First-principles data

tetragonal PdCo2 in I4/mcm, tetragonal by DFT-LDA -> net spin moment 1.30 μB per atom
hexagonal Mn2Nb in P63/mmc, hexagonal, uniaxial [11-20] strain of -1% by DFT (PBE) -> net spin moment 0.23 μB per atom
trigonal Al2Co in P-3m1, trigonal by DFT (PBE) -> net spin moment 0.15 μB per atom
CaMnB3O7 in Cmme by r2SCAN meta-GGA -> net spin moment 0.33 μB per atom
rhombohedral Co2PCl in R3m, rhombohedral by DFT-LDA (remark: doubtful: it relaxed to a cell whose proportions differ from the given one's by over 8%) -> net spin moment 0.28 μB per atom
trigonal CuCo5 in P-3m1, trigonal, biaxially strained by +1.6% in the (0001) plane, cell otherwise fixed by WC -> net spin moment 1.37 μB per atom
orthorhombic Co7Pt2Fe2Mn in Pmm2, orthorhombic, under +4.5% shear between [100] and [010] by r2SCAN meta-GGA -> net spin moment 1.93 μB per atom
trigonal ZnCuMgO3 in P3m1, trigonal by DFT (PBEsol) -> net spin moment 0.07 μB per atom
Fe2Pd3 in I4/mmm, on the lattice of Fe2Co3 by DFT (PBE) -> net spin moment 1.34 μB per atom
MnTe in P63/mmc, +1.5% biaxial strain in the (11-20) plane, other dimensions held by DFT-LDA -> net spin moment 0.00 μB per atom
antiperovskite Co3ZnC, lattice fixed to that of MgCo3C by DFT-LDA -> net spin moment 0.17 μB per atom
cubic MgHgPtGd in F-43m, cubic, pressure: 4.5 GPa by DFT (PBE) -> net spin moment 1.78 μB per atom